Computed values

| compound | case | functional | remark | activation barrier (from the adsorbed state) [eV] | transition-state energy (relative to the separated reactants) [eV] | reverse barrier (from the adsorbed products) [eV] | overall barrier (largest rise from any state to a later one, desorption included) [eV] |
|---|---|---|---|---|---|---|---|
| α-cristobalite SiO2(101) slab with 4.9 single Si–OH groups per square nanometer of surface | reaction O-H* + Sn(OMe)4 → O-Sn(OMe)3* + MeOH (first ligand exchange), slab area 1.63 nm² per cell | HSE06-D3(BJ)//r²SCAN+rVV10 with a ωB97M-V cluster correction | r2SCAN+rVV10 missed its lab check on barriers | 0.50 | -1.21 | 0.63 | 0.78 |